{"formula": "TiGe2O6", "sg": "C2", "case": "-3% biaxial strain in the (010) plane", "xc": "SevenNet-l3i5 (machine-learned potential)", "volume [Å³/atom]": 16}
{"formula": "SnSi2Ge3", "sg": "Imm2, no. 44", "case": "under biaxial strain of +2.4% in the (001) plane, other dimensions fixed", "xc": "GGA-PBE", "mean distance to the nearest neighbour [Å]": 2.501, "shortest distance from Sn to its first shell of neighbours [Å]": 2.661, "longest distance from Sn to its first shell of neighbours [Å]": 2.717}
{"formula": "B3SbP2", "sg": "Cc, no. 9", "xc": "revTPSS", "hole mass (harmonic mean over directions) [m_e]": 0.289}
{"formula": "Mg3Ag2P2S", "sg": "P4/mmm, no. 123", "xc": "optB86b-vdW", "density of states within about 0.2 eV of the Fermi level [states/eV per atom]": 0.365}